DFT results

Formula	Symmetry	Functional	Result	expt.
monoclinic V3O5F	Pm	r2SCAN+U shifted to the HSE06 gap	calculated onset–gap separation (E_onset − E_gap) 0.20 eV; photon energy at which the direct absorption coefficient reaches 10 μm⁻¹ 1.17 eV; α_dir(589 nm) 23 per μm; photovoltaic efficiency limit of a 0.5 μm film from direct optical transitions 24.8 %	-
orthorhombic Cu2MgO3	Pmmn	DFT-r2SCAN	second-order elastic constant C44 38.0 GPa; second-order elastic constant C55 66.0 GPa; second-order elastic constant C66 99.9 GPa	-
Hf2Zn3In3	Pmmm	DFT-r2SCAN	400–700 nm absorption cross section per volume of a sphere in water in the small-particle limit 10 μm²/μm³; 700–1350 nm absorption cross section per volume of a sphere in water in the small-particle limit 5.7 μm²/μm³	-
rhombohedral MgHfZr2	R3m	DFT-r2SCAN	ρλ figure of merit along the worst transport axis 32.6 ×10⁻¹⁶ Ω m²	-
monoclinic Fe5RuAl6	P2/m	DFT-r2SCAN	second-order elastic constant C44 121 GPa; second-order elastic constant C55 86.9 GPa; second-order elastic constant C66 128 GPa; second-order elastic constant C15 -34.2 GPa; second-order elastic constant C25 7.6 GPa; second-order elastic constant C35 -15.1 GPa	-
cubic TlFeC3O4N	P213	DFT-r2SCAN	Vzz(N) -1.55 ×10²¹ V/m²; nitrogen electric field gradient (EFG) asymmetry parameter 0.00; abs(CQ) for N 0.767 MHz; highest nuclear quadrupole resonance frequency of nitrogen 0.576 MHz	-
CdSb-type zinc monoantimonide	-	DFT-r2SCAN	me* 0.16 mₑ	electron mass = 0.15 m_e (300 K)
Mn2Ni4Zn2C	I4/mmm	DFT-r2SCAN	ΔHf -0.2 eV atom⁻¹	-